Simulation summary

Crystal & Space group & System & Functional & Remark & Most positive thermodynamically stable charge state [e] \\
\hline
ferroelectric lithium niobate & R3c & lithium-site vanadium & DD-RSH-CAM & a further charge may be stable; this method missed its lab check & 4 \\
MgAl2O4 spinel & Fd-3m & interstitial Co & r2SCAN with HSE06 band edges & a lower state may be missing; the carriers may be the host's own; a charge may not be stable & 4 \\